First-principles data

We ran r²SCAN on Pd8Cu2Ga intermetallic in C2/m, #12 and found that its CIE 1976 lightness is 83, its a* value is 1, its CIELAB b* is 4 and its CIELAB chroma C* is 4.